First-principles data

compound & system & method & remark & result \\
\hline
H₃O⁺-mediated Si–N hydrolysis in the SiN_x cluster model Si(OH)₃-NH₂ in aqueous acid & 4 further explicit waters, etchant at 1 mol/L, associative path & PBE0-D3(BJ)/SMD//B3LYP-D4 & this method missed its lab check & ΔG of the reactant complex vs. separated reactants (25 °C) -21.0 kJ mol⁻¹; ΔG‡(TS1) vs. separated reactants (Si–O formation, 25 °C) -1.7 kJ mol⁻¹; ΔG for forming the first intermediate, an adduct, from the separate reactants at 25 °C -21.0 kJ mol⁻¹; G(INT2, adduct) − G(separated reactants) at 25 °C -10.5 kJ mol⁻¹; free energy at 25 °C of the third activated complex (cleavage of the Si-N bond) with the separated reactants taken as zero 4.0 kJ mol⁻¹; ΔG(separated reactants → product complex) at 25 °C -79.7 kJ mol⁻¹ \\
the aqueous cleavage of the Si-Si bond of SiH2(OH)-SiH(SiH3)2 (a cluster model of silicon) by water & 3 further explicit waters, in pure water, direct path with no adduct & PBE0-D3(BJ)/SMD//B3LYP-D4 & this method missed its lab check & ΔG of the reactant complex vs. separated reactants (25 °C) 8.8 kJ mol⁻¹; Gibbs free energy of TS1 (Si–O formation, Si–Si cleavage and H transfer) relative to the separated reactants at 25 °C 79.3 kJ mol⁻¹; Gibbs free energy of the intermediate (bond cleaved, new group on the central atom) relative to the separated reactants at 25 °C 55.5 kJ mol⁻¹; Gibbs free energy of the second transition state (H transfer) relative to the separated reactants at 25 °C 57.4 kJ mol⁻¹; ΔG(separated reactants → product complex) at 25 °C -59.8 kJ mol⁻¹ \\
reaction Si(OH)₃-OAl(OH)₂(H₂O) + H₃PO₄ (aqueous Si–O cleavage, Al silicate cluster model) & 3 further explicit waters, etchant at 1 mol/L, associative path & ωB97M-V/C-PCM//B3LYP-D4 & this method missed its lab check; includes the metal's uptake of water; the metal may hold too few waters; forms with a further bridge, which can be much lower, were left out & ΔG of the reactant complex vs. separated reactants (25 °C) -5.7 kJ mol⁻¹; Gibbs free energy of the first transition state (Si-O bond formation and 2 H transfers) relative to the separated reactants at 25 °C 49.7 kJ mol⁻¹; ΔG for forming the first intermediate, an adduct, from the separate reactants at 25 °C 22.3 kJ mol⁻¹; Gibbs free energy of the second transition state (H transfer) relative to the separated reactants at 25 °C 42.9 kJ mol⁻¹; G(INT2, adduct) − G(separated reactants) at 25 °C 26.5 kJ mol⁻¹; free energy of TS3 with respect to the isolated reactants at 25 °C for Si–O bond cleavage with 2 hydrogen transfers 47.2 kJ mol⁻¹ \\
Ge-H cleavage reaction between F⁻(aq) and the Ge(SiH₃)F₂-H cluster model of SiGe & 3 further explicit waters, etchant at 1 mol/L, associative path & ωB97M-V/SMD//B3LYP-D4 & this method missed its lab check & ΔG of the reactant complex vs. separated reactants (25 °C) 33.1 kJ mol⁻¹; ΔG(INT) vs. separated reactants (adduct, 25 °C) 4.9 kJ mol⁻¹; Gibbs energy of the second transition state relative to the separated reactants (Ge-O forms, Ge-H breaks and 3 H transfers, 25 °C) 138.2 kJ/mol; ΔG(separated reactants → product complex) at 25 °C -28.7 kJ mol⁻¹ \\
H₃PO₄-assisted hydrolysis of the Si–N bond in the silicon nitride cluster model Si(NH₂)(OH)₂-NH₂ in aqueous solution & 3 further explicit waters, etchant at 1 mol/L, associative path & ωB97M-V/C-PCM//B3LYP-D4 & this method missed its lab check & ΔG of the reactant complex vs. separated reactants (25 °C) -7.8 kJ mol⁻¹; ΔG‡(TS1) vs. separated reactants (Si–O formation, 25 °C) 4.2 kJ mol⁻¹; ΔG for forming the first intermediate, an adduct, from the separate reactants at 25 °C -10.0 kJ mol⁻¹; Gibbs free energy of the second transition state (H transfer) relative to the separated reactants at 25 °C -0.2 kJ mol⁻¹; G(INT2, adduct) − G(separated reactants) at 25 °C -11.5 kJ mol⁻¹; Gibbs free energy change at 25 °C from the separated reactants to the third transition state (2 H transfers) 3.4 kJ mol⁻¹ \\
the aqueous cleavage of the Si-O bond of SiH(OSiH3)2-OSiH3 (a cluster model of hydrogen silsesquioxane) by water (helped by H3PO4) & 3 further explicit waters, etchant at 1 mol/L, associative path & LC-ωPBE-D3(BJ)/SMD//B3LYP-D4 & this method missed its lab check & ΔG of the reactant complex vs. separated reactants (25 °C) 25.5 kJ mol⁻¹; ΔG‡(TS1) vs. separated reactants (Si–O formation, 25 °C) 70.6 kJ mol⁻¹; ΔG(INT) vs. separated reactants (adduct, 25 °C) 67.4 kJ mol⁻¹; Gibbs free energy ΔG at 25 °C of the second transition state, involving cleavage of the Si–O bond and 2 hydrogen transfers, referenced to infinitely separated reactants 74.3 kJ mol⁻¹; ΔG(separated reactants → product complex) at 25 °C 28.6 kJ mol⁻¹ \\
HF attack on cyclic Si(OH)₂O(SiH₂O)₂ (a molecular model of strained SiO₂) in aqueous solution with cleavage of the Si–O bond at Si(OH)₂-O & 3 further explicit waters, etchant at 1 mol/L, associative path & LC-ωPBE-D3(BJ)/SMD//B3LYP-D4 & this method missed its lab check & ΔG of the reactant complex vs. separated reactants (25 °C) 19.5 kJ mol⁻¹; Gibbs free energy of the first transition state (Si-F bond formation and 2 H transfers) relative to the separated reactants at 25 °C 52.7 kJ mol⁻¹; ΔG(INT) vs. separated reactants (adduct, 25 °C) 49.9 kJ mol⁻¹; ΔG(separated reactants → product complex) at 25 °C 3.6 kJ mol⁻¹ \\
aqueous cleavage of the Ga-O bond of Ga(OH)2(H2O)-OIn(OH)2(H2O) (a cluster model of an oxide of In, Ga, Zn or Sn, such as IGZO or ITO) by HF with H3O⁺ & 3 further explicit waters, etchant at 1 mol/L, its parts already together, a path on which the metal first binds the new group & ωB97M-V/SMD//B3LYP-D4 & this method missed its lab check; includes the metal's uptake of water; the metal may hold too few waters; forms with a further bridge, which can be much lower, were left out & ΔG of the reactant complex vs. separated reactants (25 °C) -102.6 kJ mol⁻¹; ΔG‡(TS1) vs. separated reactants (Ga–F formation, 25 °C) -49.8 kJ mol⁻¹; ΔG for forming the first intermediate, with the bond unbroken and a new non-water ligand on the metal, from the separate reactants at 25 °C -120.5 kJ mol⁻¹; Gibbs free energy of the second transition state (H transfer) relative to the separated reactants at 25 °C -63.2 kJ mol⁻¹; relative Gibbs energy ΔG of INT2 (bond uncleaved, incoming non-water group bound to the metal, 25 °C, separated reactants as zero) -66.2 kJ mol⁻¹; ΔG(separated reactants → product complex) at 25 °C -84.6 kJ mol⁻¹ \\
Si-C bond breaking by acid hydrolysis (H₃O⁺, aqueous) in the SiF₃-CH₃ cluster model of a low-dielectric-constant organosilicate & no further explicit waters, etchant at 1 mol/L, direct path with no adduct & PBE0-D3(BJ)/SMD//B3LYP-D4 & this method missed its lab check; with so few waters the separated reactants lie too high, so the etchant seems too reactive & ΔG of the reactant complex vs. separated reactants (25 °C) 24.2 kJ mol⁻¹; Gibbs energy of the transition state relative to the separated reactants (Si-O forms, Si-C breaks and H transfer, 25 °C) 183.7 kJ/mol; ΔG(separated reactants → product complex) at 25 °C 49.6 kJ mol⁻¹ \\
NH₃-assisted hydrolysis of the Si–N bond in the silicon nitride cluster model Si(NHSiH₃)₂(OH)-NHSiH₃ in aqueous solution & 3 further explicit waters, etchant at 1 mol/L, associative path & r2SCAN-D4/SMD//B3LYP-D4 & this method missed its lab check & ΔG of the reactant complex vs. separated reactants (25 °C) 9.6 kJ mol⁻¹; ΔG‡(TS1) vs. separated reactants (Si–O formation, 25 °C) 56.3 kJ mol⁻¹; ΔG for forming the first intermediate, an adduct, from the separate reactants at 25 °C 51.7 kJ mol⁻¹; Gibbs free energy of the second transition state (H transfer) relative to the separated reactants at 25 °C 51.1 kJ mol⁻¹; G(INT2, adduct) − G(separated reactants) at 25 °C 52.1 kJ mol⁻¹; Gibbs free energy of TS3 (H transfer) relative to the separated reactants at 25 °C 56.2 kJ mol⁻¹ \\
Si–N bond cleavage in Si(NH₂)₃-N(CH₃)₂ (a cluster model of SiCN) by HF together with H₃O⁺ in aqueous solution & 3 further explicit waters, etchant at 1 mol/L, its parts already together, associative path & LC-ωPBE-D3(BJ)/SMD//B3LYP-D4 & this method missed its lab check & ΔG of the reactant complex vs. separated reactants (25 °C) -63.2 kJ mol⁻¹; ΔG‡(TS1) vs. separated reactants (Si–F formation, 25 °C) -51.8 kJ mol⁻¹; ΔG(INT) vs. separated reactants (adduct, 25 °C) -135.2 kJ mol⁻¹; ΔG_TS2 relative to the free reactants (Si-N breaking, T = 25 °C) -86.8 kJ mol⁻¹; ΔG(separated reactants → product complex) at 25 °C -219.8 kJ mol⁻¹ \\
aqueous cleavage of the B-O bond of B(OH)2-OH by H2O2 (keeping its O-O bond) & 3 further explicit waters, etchant at 1 mol/L, associative path & r2SCAN-D4/SMD//B3LYP-D4 & this method missed its lab check & ΔG of the reactant complex vs. separated reactants (25 °C) 18.8 kJ mol⁻¹; ΔG for forming the first intermediate, an adduct, from the separate reactants at 25 °C 46.4 kJ mol⁻¹; G(INT2, adduct) − G(separated reactants) at 25 °C 41.5 kJ mol⁻¹; free energy at 25 °C of the third activated complex (cleavage of the B-O bond) with the separated reactants taken as zero 47.6 kJ mol⁻¹; ΔG(separated reactants → product complex) at 25 °C 20.7 kJ mol⁻¹ \\